{"compound": "rhombohedral NiAuSn₆", "space_group": "R3̄, No. 148", "method": "AM05", "remark": "doubtful: it includes the strain energy of another functional's geometry", "formation energy [eV/atom]": -0.08}
{"compound": "tetragonal CaWMnP₂", "space_group": "I4̄m2, No. 119", "system": "uniaxial strain ε = -1% along [100]", "method": "MVS", "magnetic moment [μB/atom]": 0.62}
{"compound": "Ni8Li", "space_group": "I4/mmm", "method": "PBEsol", "volume [Å³/atom]": 10.4}
{"compound": "monoclinic PdCrSe₄", "space_group": "P2/m, No. 10", "system": "antiferromagnetic order between adjacent (001) planes", "method": "rev-vdW-DF2", "density of states within about 0.4 eV of the Fermi level [states/eV per atom]": 0.511, "largest spin moment on one atom [μB]": 2.601, "energy relative to the ferromagnetic start [meV per Cr atom]": 1.99}
{"compound": "orthorhombic Ca₂CdO₃", "space_group": "Immm, No. 71", "method": "PBEsol", "calculated band gap [eV]": 2.16}
{"compound": "trigonal InGa₃P₃Sb", "space_group": "P3m1, No. 156", "method": "PBEsol", "remark": "without LO-TO splitting", "highest zone-center phonon [cm-1]": 361}
{"compound": "tetragonal LaFe₂C₂", "space_group": "I4/mmm, No. 139", "method": "PBEsol", "volume [Å³/atom]": 12.0}
{"compound": "SnPb4Se5", "space_group": "R-3m", "system": "-1.2% uniaxial strain along [1-100]", "method": "GFN1-xTB (tight binding)", "energy relative to the unstrained cell [meV/atom]": 0.684, "uniaxial stress, positive in tension [GPa]": -0.676}
{"compound": "orthorhombic InBi₂S₄", "space_group": "Pbam, No. 55", "method": "AM05", "density of states within about 0.4 eV of the Fermi level [states/eV per atom]": 0.396}
{"compound": "hexagonal NbAuGa", "space_group": "P6̄m2, No. 187", "method": "r2SCAN", "density of states within about 0.4 eV of the Fermi level [states/eV per atom]": 0.583, "shear modulus (Hill average) [GPa]": 66.84, "Young's modulus (Hill average) [GPa]": 177.7, "elastic constant C11 [GPa]": 269.9, "elastic constant C12 [GPa]": 168.1, "elastic constant C13 [GPa]": 114.0}
{"compound": "trigonal Ni₂Cu₄Al₉", "space_group": "P3̄m1, No. 164", "system": "under 15 GPa pressure", "method": "MS-PBEl", "density of states within about 0.4 eV of the Fermi level [states/eV per atom]": 0.212}
{"compound": "tetragonal MgV₄Co₅", "space_group": "P4/mmm, No. 123", "method": "r2SCAN", "magnetic moment [μB/atom]": 0.72}
{"compound": "A15 V3Pt", "space_group": "Pm-3n", "system": "-1% uniaxial strain along [111]", "method": "LDA", "calculated band gap [eV]": 0.00, "observed": "unstrained V3Pt (A15, Pm-3n): band gap 0 eV (a metal, no gap)"}
{"compound": "rhombohedral Y₂Ru₃Au", "space_group": "R3̄m, No. 166", "method": "PET-OMat-S (machine-learned potential)", "volume [Å³/atom]": 18.5}
{"compound": "orthorhombic IrTl₂PO₈", "space_group": "Cmmm, No. 65", "method": "PBEsol", "volume [Å³/atom]": 11.8}
{"compound": "tetragonal Ba₂Au₃Sn₄As", "space_group": "P4̄m2, No. 115", "method": "HSE06", "volume [Å³/atom]": 26.6}
{"compound": "cubic TaCo₂", "space_group": "Fd3̄m, No. 227", "method": "LDA", "density of states within about 0.2 eV of the Fermi level [states/eV per atom]": 1.490, "spin polarisation near the Fermi level [%]": -2.52, "largest spin moment on one atom [μB]": 0.066}
{"compound": "hexagonal HfAuGa", "space_group": "P6̄2m, No. 189", "system": "at the lattice parameters of HfRhGa", "method": "PBEsol", "bulk modulus [GPa]": 211}
{"compound": "rhombohedral TlMnF₆", "space_group": "R3̄, No. 148", "method": "PBEsol+DMFT", "largest lasting moment of a d shell in the paramagnet [μB]": 3.080, "largest instantaneous moment of a d shell [μB]": 3.213}
{"compound": "rhombohedral ZnPb₃S₄", "space_group": "R3̄m, No. 166", "method": "PET-OMAD-S (machine-learned potential)", "elastic constant C44 [GPa]": 33.06, "Poisson's ratio (Hill average)": 0.409}
{"compound": "monoclinic Ca₅Pt₄", "space_group": "C2/m, No. 12", "system": "+0.75% equibiaxial strain in (001)", "method": "r2SCAN", "volume [Å³/atom]": 24.1}
{"compound": "Zn2P2O7", "space_group": "P21/c", "method": "PBEsol+U", "calculated band gap [eV]": 4.08}
{"compound": "orthorhombic MnFe₃PtNi₃", "space_group": "Imm2, No. 44", "system": "-0.5% equibiaxial strain in (001)", "method": "PBEsol", "volume [Å³/atom]": 11.4}
{"compound": "rhombohedral Co₅Cu₃", "space_group": "R3̄m, No. 166", "method": "EAM (force field)", "lowest optical phonon at the zone centre (negative if imaginary) [cm⁻¹]": 122.7}
{"compound": "tetragonal hafnium monosulfide", "space_group": "I4₁md, No. 109", "method": "AM05", "remark": "doubtful: the gap is so narrow that the bands may be crossed or inverted", "calculated smallest direct gap [eV]": 0.071}
{"compound": "cubic hafnium dodecaboride", "space_group": "Fm3̄m, No. 225", "method": "HSE06", "remark": "doubtful: it includes the strain energy of another functional's geometry", "formation energy [eV/atom]": -0.19}
{"compound": "tetragonal CaMgSn₂P₄", "space_group": "I4̄, No. 82", "method": "r2SCAN", "volume [Å³/atom]": 26.9}
{"compound": "monoclinic Cs₂SrSnGeTe₄", "space_group": "Cm, No. 8", "method": "evGW0@r2SCAN", "calculated band gap [eV]": 1.57}
{"compound": "tetragonal Sc₄SnSiS₂", "space_group": "I4̄m2, No. 119", "method": "SevenNet-0 (machine-learned potential)", "volume [Å³/atom]": 20.7}
{"compound": "orthorhombic copper indium telluride", "space_group": "Pmn2₁, No. 31", "method": "PBEsol+U", "remark": "doubtful: it includes the strain energy of another functional's geometry", "energy relative to the I-42d structure [meV/atom]": 49.33}
{"compound": "tetragonal WRhNi₂", "space_group": "P4/mmm, No. 123", "method": "r2SCAN", "density of states within about 0.2 eV of the Fermi level [states/eV per atom]": 1.277, "mean Fermi velocity [10⁵ m/s]": 2.232, "shear modulus (Hill average) [GPa]": 90.86, "Young's modulus (Hill average) [GPa]": 245.8, "elastic constant C11 [GPa]": 401.0, "elastic constant C12 [GPa]": 222.0}
{"compound": "cubic sodium oxide", "space_group": "Fd3̄m, No. 227", "method": "HSE06", "lattice constant a [Å]": 9.925, "density [g/cm³]": 0.842, "mean distance to the nearest neighbour [Å]": 2.149, "shortest distance from O to its first shell of neighbours [Å]": 2.149, "longest distance from O to its first shell of neighbours [Å]": 2.149, "observed": "Na2O (Fm-3m): density 2.36 g/cm³"}